{"compound": "tetragonal SrTaIr2Al", "space_group": "I-4m2", "method": "PET-OMat-S (machine-learned potential)", "remark": "without LO-TO splitting", "highest zone-center phonon [cm⁻¹]": 295}